Calculated properties

| formula | method | distance to the nearest Pt atom (at its lowest site) [Å] | height above the clean surface's outermost atom (at its lowest site) [Å] | Bader charge (at its lowest site) [e] | magnitude of its Hirshfeld spin moment (at its lowest site) [μB] |
|---|---|---|---|---|---|
| aluminum adatom on platinum (100) | r2SCAN+rVV10 | 2.41 | 1.34 | 1.87 | 0.00 |